Relaxed structures from a DFT study of a Si dangling bond (backed by three Si, a centre of the Pb family) near the interface of SiO2 on Si0.75Ge0.25(110) strained to Si

They can include metastable forms and reference structures, such as a clean host or a free molecule. Learned potentials proposed many of the starting structures, and made any amorphous part.

A reaction's end (Ge24H6O73Si128), relaxed in r2SCAN:
231
Lattice="10.8886 0 0 0 11.5491 0 -0.1192 0.8476 31.2664" pbc="T T T"
Si 1.509 4.104 0.54
Si 1.493 0.329 0.615
Si 7.936 2.167 0.627
Si 7.97 6.083 0.625
Si 2.864 6.045 0.675
Si 1.464 7.906 0.653
Si 2.727 9.889 0.701
Si 2.901 2.21 0.766
Si 6.685 4.14 0.831
Si 6.715 8.04 0.839
Si 8.078 9.94 0.805
Si 6.637 0.22 0.85
Si 9.497 2.21 2.45
Si 0.021 4.128 2.45
Si 0.007 0.311 2.503
Si 9.497 6.032 2.459
Ge 0.017 7.958 2.57
Si 9.543 9.932 2.618
Si 4.03 6.054 2.708
Si 3.991 9.913 2.689
Si 5.35 0.255 2.779
Si 4.046 2.188 2.782
Ge 5.404 4.129 2.805
Ge 5.397 8.002 2.789
Si 1.24 0.279 4.54
Si 8.162 2.201 4.461
Si 1.286 4.167 4.484
Si 8.202 6.051 4.489
Si 6.786 0.298 4.614
Ge 2.615 2.207 4.641
Si 2.669 6.054 4.6
Si 1.301 7.951 4.608
Ge 2.646 9.91 4.632
Ge 8.186 9.912 4.598
Si 6.857 4.137 4.654
Si 6.825 7.954 4.667
Si 10.851 0.254 6.507
Ge 9.466 2.178 6.477
Ge -0.02 4.159 6.487
Si 4.082 6.051 6.502
Si 9.497 6.097 6.462
Si -0.026 7.989 6.548
Si 5.458 0.267 6.558
Ge 4.077 2.217 6.586
Si 5.471 4.153 6.552
Si 5.434 7.98 6.567
Si 4.082 9.908 6.56
Si 9.512 9.899 6.577
Ge 8.124 6.072 8.422
Ge 1.345 0.277 8.47
Si 6.789 0.275 8.491
Si 2.703 2.23 8.526
Si 8.125 2.199 8.467
Si 1.335 4.116 8.471
Si 6.774 4.112 8.491
Ge 2.718 6.06 8.472
Si 1.338 8.006 8.475
Si 6.749 8.015 8.522
Si 2.738 9.885 8.5
Si 8.146 9.908 8.495
Si 9.489 2.196 10.394
Si -0.014 4.097 10.397
Si 4.074 6.097 10.431
Ge 9.543 6.074 10.399
Si 0.018 8.031 10.431
Si 9.514 9.912 10.412
Si -0.031 11.83 10.44
Ge 5.406 11.827 10.449
Si 4.011 2.213 10.461
Ge 5.416 4.136 10.458
Si 5.43 7.998 10.477
Si 4.036 9.875 10.47
Si 8.133 2.203 12.324
Si 1.321 4.11 12.333
Si 2.683 2.2 12.393
Si 6.781 4.107 12.413
Ge 2.674 6.078 12.356
Ge 8.134 6.065 12.386
Si 1.306 8.037 12.41
Si 6.745 8.005 12.434
Si 2.715 9.912 12.424
Ge 8.162 9.915 12.384
Si 1.349 11.817 12.363
Si 6.774 11.847 12.41
Si 4.048 2.185 14.309
Ge 9.519 2.222 14.259
Si 5.43 4.079 14.334
Si 0.003 4.163 14.269
Ge 4.101 6.075 14.336
Si 9.534 6.077 14.308
Si 5.418 11.849 14.336
Si -0.042 8.006 14.354
Si 5.435 8.037 14.4
Si 4.043 9.932 14.398
Si 9.473 9.898 14.381
Ge 0.027 11.797 14.359
Si 1.49 4.095 16.089
Ge 8.108 6.038 16.217
Si 2.835 2.188 16.312
Ge 8.19 2.195 16.277
Si 6.737 4.095 16.281
Si 2.722 6.057 16.272
Si 8.035 9.956 16.252
Si 1.376 11.884 16.343
Si 6.685 11.871 16.32
Ge 1.304 7.999 16.353
Si 6.72 8.021 16.388
Si 2.716 9.944 16.384
Si 0.189 4.15 17.969
Si 9.552 5.942 18.099
Si 9.665 2.294 18.19
Si 5.402 4.055 18.22
Si 4.087 6.011 18.174
Si 10.645 8.013 18.229
Si 9.361 9.996 18.151
Si 5.309 7.984 18.349
Si -0.021 11.783 18.266
Si 5.329 11.945 18.285
Si 3.862 2.288 18.447
Si 4.01 10.012 18.386
H 2.071 3.364 19.265
O 8.666 2.753 19.418
O 1.335 4.128 19.409
O 8.627 5.491 19.387
O 8.46 10.155 19.528
O 6.389 4.085 19.563
O 3.165 6.037 19.569
O 6.366 11.811 19.575
O 0.813 11.481 19.657
O 6.107 7.689 19.788
O 3.118 10.216 19.775
Si 7.953 4.117 19.94
Si 2.021 5.348 20.431
Si 0.26 7.895 20.49
Si 7.372 10.907 20.454
Si 1.771 10.579 20.605
O 0.907 6.414 20.849
O 1.123 9.154 21.046
H 9.846 7.916 21.178
Si 6.11 8.207 21.314
O 6.614 9.745 21.296
O 8.219 4.126 21.511
O 8.074 11.905 21.516
O 2.549 4.541 21.697
O 4.633 8.204 22
O 1.958 11.421 21.965
O 7.007 7.233 22.276
O 3.092 2.094 22.56
O 4.979 3.969 22.599
Si 3.389 3.668 22.754
Si 7.71 0.826 23.019
O 6.62 2.008 23.047
Si 8.726 4.594 22.951
O 9.193 6.154 23.01
Si 2.093 0.962 23.15
O 9.978 3.704 23.425
Si 8.114 7.278 23.476
O 0.722 1.682 23.629
Si 6.107 3.412 23.638
Si 4.46 8.329 23.607
O 8.439 8.87 23.657
O 9.051 1.258 23.782
O 7.027 11.155 23.794
O 7.392 4.371 23.864
O 3.223 9.278 23.984
Si 10.225 2.284 24.172
O 4.124 6.856 24.216
O 5.839 8.908 24.244
O 2.947 4.032 24.276
Si 7.244 9.702 24.416
O 2.705 11.778 24.463
H 0.37 9.224 24.846
O 0.798 10.082 24.814
O 7.832 6.855 25.038
Si 2.397 10.266 24.969
O 5.354 3.278 25.075
Si 3.901 3.797 25.578
O 10.14 2.546 25.777
Si 3.611 6.702 25.751
O 2.008 6.97 25.842
O 7.604 9.91 25.979
O 10.295 7.173 26.114
O 9.089 4.893 26.327
O 3.992 5.237 26.322
Si 8.817 6.487 26.276
O 3.263 2.681 26.533
O 2.862 10.021 26.506
H 6.701 12.255 26.482
O 4.376 7.848 26.581
Si 9.472 3.447 26.946
Si 0.809 7.042 26.925
Si 6.779 10.888 26.994
O 5.309 10.284 27.172
Si 4.074 9.278 27.281
O 8.132 2.808 27.609
O 8.141 7.047 27.628
O 1.371 1.312 27.794
O 0.882 5.758 27.875
O 1.016 8.308 27.893
Si 2.648 2.28 27.959
O 10.479 3.588 28.21
O 7.476 10.874 28.453
O 9.862 12.033 28.546
O 2.176 3.632 28.724
O 9.685 9.43 28.709
Si 0.794 4.468 28.822
O 3.858 8.896 28.842
O 3.736 1.483 28.856
O 7.377 4.959 28.911
Si 7.454 3.36 28.977
Si 7.428 6.558 28.986
Si 0.534 12.13 28.963
O 5.931 2.84 29.061
O 5.923 7.158 29.075
Si 0.359 9.187 29.062
O 1.111 10.622 29.13
Si 8.934 10.814 29.095
Si 4.769 8 29.846
Si 4.807 2.069 29.917
O 8.308 2.919 30.296
O 8.321 6.985 30.284
O 0.655 1.34 30.391
O 0.549 4.881 30.367
O 0.479 8.518 30.526
O 3.785 6.99 30.649
O 8.87 10.909 30.702
O 5.527 0.911 30.783
H 3.555 10.752 30.829
O 4.008 3.062 30.914
O 5.518 9.013 30.857
H 5.592 5.037 30.98

A reaction's end (Ge24H6O73Si128), relaxed in r2SCAN:
231
Lattice="10.8886 0 0 0 11.5491 0 -0.1192 0.8476 31.2664" pbc="T T T"
Si 1.512 4.104 0.541
Si 1.495 0.33 0.616
Si 7.937 2.166 0.626
Si 7.971 6.082 0.627
Si 2.866 6.047 0.672
Si 1.465 7.907 0.655
Si 2.728 9.889 0.702
Si 6.637 0.219 0.847
Si 2.903 2.21 0.766
Si 6.686 4.139 0.831
Si 6.717 8.04 0.84
Si 8.079 9.939 0.803
Si 0.008 0.307 2.502
Si 9.498 2.206 2.45
Si 0.024 4.124 2.453
Si 9.499 6.027 2.46
Ge 0.018 7.954 2.572
Si 9.544 9.928 2.618
Si 4.032 6.051 2.706
Si 3.993 9.909 2.69
Si 5.352 0.252 2.777
Si 4.048 2.185 2.782
Ge 5.406 4.125 2.805
Ge 5.399 7.998 2.79
Si 1.242 0.272 4.537
Si 8.164 2.195 4.461
Si 1.288 4.16 4.489
Si 8.204 6.044 4.49
Si 6.787 0.291 4.614
Ge 2.617 2.2 4.641
Si 2.671 6.047 4.599
Si 1.302 7.945 4.61
Ge 2.648 9.903 4.633
Ge 8.187 9.905 4.599
Si 6.859 4.13 4.655
Si 6.827 7.946 4.668
Si 10.852 0.244 6.502
Ge 9.468 2.169 6.477
Ge -0.018 4.149 6.495
Si 4.082 6.041 6.503
Si 9.499 6.087 6.463
Si -0.024 7.979 6.549
Si 5.461 0.257 6.559
Ge 4.078 2.207 6.588
Si 5.472 4.143 6.553
Si 5.436 7.97 6.568
Si 4.085 9.898 6.561
Si 9.513 9.889 6.578
Ge 8.127 6.059 8.422
Ge 1.347 0.265 8.461
Si 6.792 0.263 8.491
Si 2.704 2.218 8.528
Si 8.127 2.188 8.467
Si 1.336 4.104 8.482
Si 6.776 4.1 8.492
Ge 2.719 6.047 8.474
Si 1.339 7.993 8.477
Si 6.75 8.002 8.523
Si 2.74 9.871 8.5
Si 8.147 9.895 8.497
Si 9.491 2.185 10.393
Si -0.007 4.083 10.417
Si 4.077 6.08 10.433
Ge 9.545 6.057 10.399
Si 0.02 8.014 10.434
Si 9.515 9.894 10.415
Si -0.034 11.815 10.424
Ge 5.407 11.811 10.449
Si 4.013 2.198 10.463
Ge 5.419 4.12 10.46
Si 5.431 7.981 10.479
Si 4.037 9.857 10.472
Si 8.133 2.188 12.322
Si 1.351 11.802 12.335
Si 2.684 2.182 12.394
Si 1.325 4.097 12.363
Si 6.781 4.089 12.417
Ge 8.137 6.044 12.385
Ge 2.686 6.061 12.364
Si 1.308 8.01 12.414
Si 6.746 7.985 12.437
Si 2.709 9.892 12.423
Ge 8.161 9.892 12.389
Si 6.776 11.829 12.408
Si 4.047 2.166 14.312
Ge 9.522 2.216 14.254
Si 0.02 4.142 14.317
Si 5.424 4.055 14.337
Si 9.519 6.039 14.319
Ge 4.112 6.062 14.348
Ge 0.011 11.774 14.309
Si 5.426 11.828 14.337
Si -0.038 7.962 14.359
Si 5.439 8.036 14.405
Si 4.037 9.918 14.396
Si 9.49 9.858 14.376
Si 1.474 4.072 16.18
Ge 8.031 6.014 16.188
Si 2.835 2.161 16.316
Ge 8.193 2.195 16.27
Si 6.674 4.049 16.316
Si 2.736 6.016 16.281
Si 8.115 9.94 16.286
Si 6.746 11.829 16.288
Si 1.39 11.859 16.254
Ge 1.306 7.951 16.361
Si 6.73 8.025 16.394
Si 2.708 9.904 16.387
Si 9.457 5.921 18.043
Si 0.196 4.242 18.097
Si -0.006 11.875 18.147
Si 9.673 2.368 18.173
Si 4.059 5.933 18.212
Si 10.633 7.944 18.229
Si 9.46 9.99 18.214
Si 5.396 11.854 18.221
Si 5.329 3.945 18.289
Si 5.319 7.896 18.348
Si 4.06 9.934 18.356
Si 3.85 2.084 18.458
H 1.972 1.025 19.31
O 8.53 5.469 19.338
O 8.643 2.725 19.408
O 0.98 4.471 19.549
O 6.411 11.753 19.532
O 1.226 11.851 19.492
O 6.345 3.995 19.608
O 3.125 6.017 19.571
O 8.553 10.166 19.577
O 6.116 7.665 19.796
O 3.208 10.167 19.797
Si 7.92 4.086 19.935
Si 1.921 5.435 20.46
Si 0.245 7.984 20.491
Si 7.409 10.895 20.457
Si 1.898 10.669 20.577
O 0.897 9.456 20.827
O 1.107 6.716 21.045
H 9.841 7.985 21.197
Si 6.116 8.2 21.315
O 6.652 9.727 21.287
O 8.237 4.126 21.497
O 8.064 11.924 21.518
O 2.484 4.595 21.712
O 2.025 11.489 21.938
O 4.635 8.23 21.994
O 6.992 7.228 22.294
O 3.08 2.158 22.587
O 4.949 4.025 22.594
Si 3.35 3.747 22.751
Si 8.721 4.605 22.939
Si 7.681 0.853 23.013
O 6.585 2.031 23.021
O 9.189 6.165 23.002
Si 2.103 1.014 23.163
O 9.971 3.721 23.433
Si 8.111 7.286 23.48
O 0.695 1.672 23.613
Si 6.079 3.441 23.614
Si 4.457 8.347 23.601
O 8.427 8.882 23.653
O 9.016 1.291 23.787
O 7.377 4.386 23.84
O 7.006 11.174 23.784
O 3.218 9.303 23.964
Si 10.208 2.297 24.17
O 4.12 6.877 24.214
O 5.831 8.927 24.247
O 2.929 4.087 24.288
Si 7.236 9.722 24.409
O 2.703 11.799 24.459
O 0.799 10.102 24.8
H 0.361 9.253 24.895
O 7.84 6.864 25.043
Si 2.397 10.283 24.964
O 5.339 3.295 25.057
Si 3.894 3.824 25.574
O 10.144 2.551 25.777
Si 3.618 6.718 25.751
O 2.015 6.983 25.849
O 7.604 9.935 25.969
O 10.302 7.18 26.119
O 9.094 4.899 26.327
O 4.008 5.257 26.328
Si 8.824 6.493 26.279
H 6.706 0.729 26.486
O 3.256 2.703 26.527
O 2.863 10.031 26.498
O 4.385 7.867 26.575
Si 9.476 3.453 26.947
Si 0.815 7.048 26.929
Si 6.781 10.908 26.991
O 5.307 10.308 27.165
Si 4.08 9.295 27.276
O 8.136 2.814 27.609
O 8.148 7.052 27.631
O 1.375 1.32 27.792
O 0.887 5.764 27.879
O 1.021 8.316 27.896
Si 2.65 2.291 27.955
O 10.483 3.594 28.209
O 7.479 10.882 28.449
O 9.865 12.04 28.546
O 2.179 3.638 28.729
O 9.688 9.437 28.706
O 3.743 1.492 28.845
Si 0.797 4.474 28.825
O 3.866 8.909 28.837
O 7.38 4.964 28.911
Si 7.458 3.365 28.978
Si 7.431 6.562 28.988
Si 0.538 12.137 28.962
O 5.936 2.845 29.062
O 5.925 7.163 29.073
Si 0.361 9.194 29.063
O 1.115 10.629 29.129
Si 8.936 10.821 29.093
Si 4.771 8.006 29.843
Si 4.81 2.071 29.913
O 8.312 2.922 30.296
O 8.322 6.989 30.286
O 0.659 1.345 30.391
O 0.549 4.883 30.37
O 0.478 8.525 30.527
O 3.783 6.998 30.641
O 8.871 10.912 30.7
O 5.528 0.911 30.778
H 3.556 10.751 30.83
O 4.009 3.06 30.913
O 5.519 9.014 30.858
H 5.593 5.037 30.98

A reaction's end (Ge24H6O73Si128), relaxed in r2SCAN:
231
Lattice="10.8886 0 0 0 11.5491 0 -0.1192 0.8476 31.2664" pbc="T T T"
Si 1.51 4.102 0.542
Si 1.494 0.328 0.614
Si 7.935 2.165 0.628
Si 7.969 6.083 0.628
Si 1.465 7.906 0.649
Si 2.864 6.043 0.674
Si 2.728 9.887 0.699
Si 6.635 0.219 0.847
Si 2.901 2.208 0.768
Si 6.685 4.139 0.831
Si 6.714 8.04 0.838
Si 8.077 9.94 0.801
Si 0.007 0.307 2.501
Si 9.497 2.206 2.45
Si 0.021 4.125 2.452
Si 9.498 6.029 2.46
Ge 0.018 7.955 2.568
Si 9.542 9.929 2.616
Si 4.03 6.052 2.708
Si 3.99 9.909 2.688
Si 5.35 0.252 2.777
Si 4.047 2.185 2.783
Ge 5.404 4.127 2.805
Ge 5.397 7.999 2.789
Si 1.24 0.274 4.538
Si 8.162 2.197 4.46
Si 1.286 4.162 4.486
Si 8.202 6.047 4.489
Si 6.786 0.293 4.612
Ge 2.615 2.202 4.641
Si 2.669 6.05 4.599
Si 1.3 7.947 4.607
Ge 2.646 9.905 4.631
Ge 8.186 9.907 4.597
Si 6.857 4.132 4.654
Si 6.825 7.949 4.666
Si 10.852 0.248 6.505
Ge 9.467 2.172 6.475
Ge -0.019 4.153 6.49
Si 4.081 6.045 6.501
Si 9.497 6.09 6.462
Si -0.025 7.982 6.547
Si 5.458 0.26 6.555
Ge 4.076 2.21 6.588
Si 5.471 4.147 6.551
Si 5.434 7.974 6.566
Si 4.082 9.901 6.558
Si 9.512 9.892 6.576
Ge 8.124 6.064 8.42
Ge 1.345 0.269 8.468
Si 6.79 0.268 8.486
Si 2.702 2.223 8.529
Si 8.126 2.192 8.464
Si 1.335 4.109 8.477
Si 6.774 4.104 8.49
Ge 2.718 6.052 8.47
Si 1.338 7.998 8.474
Si 6.749 8.007 8.521
Si 2.738 9.876 8.497
Si 8.146 9.9 8.494
Si 9.489 2.189 10.391
Si -0.012 4.088 10.407
Si 4.076 6.086 10.428
Ge 9.543 6.064 10.397
Si 0.018 8.02 10.43
Si 9.513 9.901 10.411
Si -0.034 11.821 10.435
Ge 5.406 11.817 10.442
Si 4.012 2.203 10.464
Ge 5.417 4.126 10.457
Si 5.43 7.988 10.476
Si 4.036 9.865 10.466
Si 8.134 2.193 12.321
Si 2.679 2.189 12.395
Si 1.319 4.103 12.35
Si 6.782 4.096 12.412
Ge 2.678 6.066 12.352
Ge 8.136 6.054 12.385
Si 1.308 8.021 12.407
Si 6.745 7.994 12.433
Si 2.708 9.901 12.416
Ge 8.163 9.9 12.385
Si 1.344 11.807 12.358
Si 6.776 11.836 12.4
Si 4.057 2.173 14.305
Ge 9.52 2.218 14.254
Si 5.426 4.074 14.332
Si 0.009 4.153 14.297
Ge 4.1 6.068 14.333
Si 9.53 6.065 14.31
Ge 0.016 11.783 14.348
Si 5.42 11.827 14.323
Si -0.027 7.982 14.356
Si 5.427 8.034 14.394
Si 4.032 9.921 14.389
Si 9.486 9.867 14.375
Si 1.456 4.1 16.158
Ge 8.08 6.055 16.203
Si 2.777 2.169 16.264
Ge 8.202 2.195 16.274
Si 6.74 4.093 16.271
Si 2.728 6.036 16.267
Si 8.081 9.91 16.263
Si 1.352 11.849 16.339
Si 6.756 11.829 16.256
Ge 1.306 7.974 16.367
Si 6.694 8.02 16.389
Si 2.712 9.924 16.379
Si 0.189 4.196 18.077
Si 9.518 5.942 18.062
Si 4.112 2.181 18.217
Si 9.666 2.327 18.186
Si 5.44 4.11 18.242
Si 4.033 5.992 18.208
Si 9.411 9.971 18.175
Si 5.454 11.8 18.214
Si 10.666 7.976 18.258
Si -0.034 11.813 18.268
Si 5.291 7.947 18.368
Si 4.005 9.976 18.383
H 3.187 2.168 19.392
O 8.626 2.755 19.396
O 8.599 5.508 19.367
O 1.046 4.34 19.496
O 6.439 11.741 19.536
O 6.383 4.109 19.604
O 3.098 5.998 19.564
O 8.525 10.104 19.566
O 0.857 11.585 19.635
O 6.104 7.678 19.799
O 3.13 10.274 19.762
Si 7.962 4.131 19.946
Si 1.912 5.344 20.436
Si 0.28 7.929 20.54
Si 7.426 10.867 20.467
Si 1.779 10.652 20.589
O 1.008 6.55 21.02
O 1.083 9.257 21.014
H 9.845 7.968 21.191
Si 6.11 8.197 21.326
O 6.643 9.726 21.308
O 8.268 4.133 21.507
O 8.091 11.899 21.517
O 2.515 4.518 21.675
O 4.628 8.222 21.997
O 1.982 11.471 21.957
O 6.991 7.222 22.297
O 3.122 2.111 22.596
O 4.97 3.999 22.584
Si 3.375 3.701 22.743
Si 7.713 0.845 23.01
O 6.622 2.027 23.011
Si 8.738 4.61 22.956
O 9.195 6.172 23.018
Si 2.105 0.989 23.163
O 9.987 3.731 23.453
Si 8.107 7.286 23.488
O 0.729 1.701 23.636
Si 6.099 3.428 23.612
Si 4.448 8.345 23.605
O 8.422 8.88 23.661
O 9.051 1.285 23.773
O 7.388 4.384 23.844
O 7.028 11.178 23.792
O 3.204 9.284 23.979
Si 10.23 2.3 24.177
O 4.128 6.87 24.216
O 5.822 8.937 24.243
O 2.947 4.07 24.272
Si 7.232 9.723 24.414
O 2.698 11.784 24.473
H 0.361 9.229 24.845
O 0.787 10.088 24.826
O 7.83 6.862 25.049
Si 2.386 10.271 24.972
O 5.351 3.28 25.052
Si 3.904 3.81 25.564
O 10.141 2.545 25.785
Si 3.62 6.707 25.75
O 2.016 6.97 25.849
O 7.591 9.928 25.977
O 10.3 7.172 26.115
O 9.088 4.895 26.332
O 4.012 5.244 26.32
Si 8.821 6.489 26.281
H 6.683 0.72 26.49
O 3.263 2.694 26.522
O 2.86 10.02 26.507
O 4.383 7.855 26.582
Si 0.814 7.043 26.925
Si 9.473 3.449 26.95
Si 6.77 10.901 26.999
O 5.303 10.292 27.19
Si 4.072 9.281 27.283
O 8.133 2.81 27.613
O 8.15 7.051 27.635
O 1.376 1.317 27.789
Si 2.652 2.289 27.948
O 0.881 5.763 27.881
O 1.016 8.312 27.892
O 10.479 3.591 28.215
O 7.478 10.887 28.453
O 9.866 12.04 28.546
O 2.179 3.637 28.721
O 9.686 9.438 28.707
O 3.742 1.492 28.845
Si 0.796 4.47 28.823
O 3.853 8.891 28.844
O 7.385 4.962 28.918
Si 7.457 3.363 28.981
Si 7.433 6.561 28.99
Si 0.54 12.135 28.959
O 5.934 2.848 29.067
O 5.926 7.158 29.077
Si 0.36 9.192 29.058
O 1.114 10.626 29.128
Si 8.937 10.823 29.093
Si 4.769 7.997 29.846
Si 4.807 2.072 29.913
O 8.311 2.918 30.3
O 8.324 6.989 30.289
O 0.662 1.344 30.388
O 0.551 4.878 30.37
O 0.478 8.522 30.523
O 3.788 6.986 30.65
O 8.872 10.914 30.701
O 5.525 0.911 30.779
H 3.556 10.752 30.829
O 4.006 3.06 30.914
O 5.515 9.011 30.859
H 5.591 5.035 30.981

A reaction's end (Ge24H6O73Si128), relaxed in r2SCAN:
231
Lattice="10.8886 0 0 0 11.5491 0 -0.1192 0.8476 31.2664" pbc="T T T"
Si 1.515 4.099 0.55
Si 1.499 0.328 0.628
Si 7.938 2.164 0.633
Si 7.963 6.079 0.629
Si 2.865 6.042 0.685
Si 1.468 7.903 0.652
Si 2.73 9.886 0.711
Si 2.908 2.207 0.781
Si 6.682 4.135 0.839
Si 6.71 8.038 0.838
Si 8.08 9.933 0.811
Si 6.641 0.216 0.856
Si 0.006 0.306 2.51
Si 9.496 2.204 2.458
Si 0.021 4.122 2.457
Si 9.493 6.025 2.463
Ge 0.014 7.952 2.568
Si 9.54 9.926 2.627
Si 4.032 6.048 2.716
Si 3.992 9.907 2.7
Si 5.354 0.249 2.787
Si 4.049 2.182 2.798
Ge 5.406 4.123 2.817
Ge 5.398 7.996 2.793
Si 1.238 0.272 4.55
Si 8.162 2.194 4.472
Si 1.285 4.159 4.496
Si 8.202 6.043 4.499
Si 6.785 0.291 4.627
Si 2.667 6.047 4.607
Si 1.297 7.944 4.612
Ge 2.644 9.902 4.641
Ge 8.185 9.905 4.61
Ge 2.615 2.199 4.658
Si 6.857 4.129 4.668
Si 6.824 7.946 4.674
Si 10.851 0.245 6.519
Ge 9.465 2.169 6.49
Ge -0.02 4.149 6.505
Si 4.077 6.042 6.512
Si 9.495 6.086 6.475
Si 5.455 0.257 6.572
Ge 4.072 2.208 6.612
Si 5.468 4.144 6.566
Si 5.433 7.97 6.576
Si 10.861 7.979 6.556
Si 4.079 9.897 6.571
Si 9.51 9.89 6.59
Ge 8.122 6.059 8.437
Ge 1.342 0.267 8.485
Si 6.784 0.265 8.505
Si 8.121 2.189 8.478
Si 1.332 4.105 8.495
Si 6.769 4.101 8.507
Ge 2.714 6.049 8.484
Si 1.333 7.994 8.488
Si 6.746 8.003 8.532
Si 2.735 9.872 8.511
Si 8.142 9.898 8.508
Si 2.7 2.219 8.559
Si 9.483 2.186 10.406
Si -0.015 4.082 10.427
Si 4.071 6.083 10.443
Ge 9.537 6.057 10.418
Si 0.01 8.017 10.445
Si 9.507 9.9 10.428
Si 4.004 2.201 10.505
Ge 5.412 4.122 10.478
Si 5.427 7.984 10.488
Si 4.032 9.861 10.481
Si -0.038 11.82 10.452
Ge 5.401 11.815 10.466
Si 8.129 2.191 12.337
Si 1.314 4.094 12.375
Si 6.772 4.088 12.438
Ge 8.131 6.044 12.409
Ge 2.668 6.06 12.365
Si 1.3 8.017 12.422
Si 6.744 7.989 12.446
Si 2.7 9.899 12.429
Ge 8.156 9.902 12.402
Si 1.34 11.809 12.375
Si 6.766 11.837 12.428
Si 2.681 2.186 12.453
Ge 9.513 2.215 14.272
Si 0.016 4.14 14.331
Si 9.526 6.048 14.336
Ge 4.094 6.057 14.34
Si 4.027 2.17 14.403
Si 5.414 4.058 14.362
Si -0.043 7.976 14.369
Si 5.413 8.029 14.397
Si 4.029 9.924 14.395
Si 9.483 9.873 14.39
Ge 0.02 11.787 14.369
Si 5.409 11.837 14.356
Si 1.477 4.068 16.19
Ge 8.052 6.035 16.214
Ge 8.174 2.194 16.28
Si 6.696 4.079 16.321
Si 2.722 6.025 16.272
Si 8.05 9.921 16.257
Si 6.716 11.835 16.309
Ge 1.309 7.968 16.366
Si 6.691 8.014 16.381
Si 2.702 9.925 16.376
Si 1.372 11.873 16.351
Si 2.836 2.167 16.451
Si 0.177 4.2 18.083
Si 9.5 5.94 18.064
Si 9.392 9.973 18.148
Si 9.65 2.331 18.178
Si 4.048 5.968 18.194
Si 10.648 7.98 18.24
Si -0.057 11.815 18.236
Si 5.364 4.003 18.288
Si 5.289 7.94 18.343
Si 5.38 11.891 18.262
Si 4.014 9.979 18.358
Si 3.917 2.166 18.608
O 8.618 2.75 19.403
O 8.591 5.506 19.384
O 1.006 4.363 19.532
O 3.064 6.052 19.531
O 8.511 10.104 19.547
O 6.363 4.101 19.626
O 0.81 11.575 19.63
O 6.406 11.746 19.569
O 3.077 10.19 19.732
O 6.117 7.687 19.782
Si 7.941 4.126 19.935
Si 1.884 5.407 20.398
Si 7.42 10.867 20.448
Si 0.225 7.944 20.523
Si 1.737 10.612 20.527
O 0.982 6.586 21.03
O 1.005 9.275 21.05
H 9.786 7.959 21.168
H 3.227 1.931 21.323
Si 6.129 8.201 21.301
O 6.669 9.725 21.325
O 8.25 4.124 21.507
O 8.114 11.888 21.505
O 2.536 4.626 21.673
O 2.002 11.475 21.891
O 4.646 8.233 21.982
O 3.072 2.138 22.298
O 6.992 7.218 22.291
O 5.007 3.988 22.573
Si 3.415 3.804 22.678
Si 8.755 4.615 22.931
Si 7.742 0.83 22.989
O 6.635 2.008 23.008
O 9.206 6.173 23.01
Si 2.057 0.946 23.104
O 10.017 3.745 23.426
Si 8.114 7.284 23.472
O 0.766 1.745 23.601
Si 6.146 3.412 23.615
Si 4.471 8.359 23.582
O 9.088 1.29 23.741
O 8.444 8.874 23.651
O 7.062 11.179 23.799
O 7.423 4.365 23.856
O 3.247 9.333 23.957
Si 10.239 2.324 24.161
O 2.944 3.843 24.214
O 4.095 6.885 24.175
O 5.841 8.932 24.248
Si 7.258 9.715 24.408
O 2.813 11.865 24.38
H 0.391 9.433 24.766
O 0.866 10.267 24.764
Si 2.472 10.351 24.941
O 5.372 3.265 25.039
O 7.821 6.857 25.031
Si 3.909 3.744 25.544
Si 3.569 6.706 25.703
O 10.155 2.559 25.766
O 1.968 6.962 25.796
O 7.636 9.919 25.967
O 10.272 7.186 26.121
O 3.942 5.215 26.214
O 9.085 4.898 26.32
Si 8.8 6.492 26.275
O 3.294 2.648 26.526
O 2.916 10.09 26.476
H 6.691 12.241 26.493
O 4.322 7.836 26.562
Si 9.48 3.457 26.945
Si 0.795 7.059 26.909
Si 6.803 10.873 26.999
O 5.351 10.227 27.171
Si 4.08 9.274 27.272
O 8.148 2.808 27.61
O 8.118 7.047 27.624
O 1.374 1.329 27.791
O 1.037 8.345 27.845
O 0.885 5.793 27.883
Si 2.659 2.286 27.961
O 10.499 3.607 28.195
O 7.499 10.869 28.454
O 9.874 12.037 28.557
O 2.198 3.662 28.684
O 9.711 9.434 28.706
Si 0.811 4.488 28.815
O 3.85 8.895 28.829
O 3.738 1.486 28.861
O 7.367 4.954 28.896
Si 7.458 3.356 28.979
Si 7.411 6.553 28.986
Si 0.389 9.196 29.046
Si 0.548 12.139 28.968
O 5.937 2.828 29.056
O 5.904 7.15 29.064
O 1.135 10.634 29.117
Si 8.954 10.811 29.106
Si 4.759 7.999 29.844
Si 4.812 2.068 29.926
O 8.312 2.923 30.298
O 8.305 6.98 30.28
O 0.676 1.349 30.393
O 0.57 4.875 30.364
O 0.522 8.509 30.497
O 3.773 6.994 30.645
O 8.883 10.898 30.71
O 5.529 0.907 30.787
O 5.517 9.01 30.848
H 3.554 10.75 30.836
O 4.008 3.061 30.916
H 5.591 5.032 30.985
